First-principles data

NiAu4Cu2 (space group I4/mmm, tetragonal), V_Ni^{0}, supercell size: 28 atoms
functional: r²SCAN
average outward relaxation of the first-neighbor shell around the defect: -0.019 Å
max. displacement of host atoms: 0.056 Å

Ta4IrC2 (space group Cmcm, orthorhombic), Ta_Ir^{0}, supercell size: 42 atoms
functional: r²SCAN
average outward relaxation of the first-neighbor shell around the defect: 0.029 Å
max. displacement of host atoms: 0.080 Å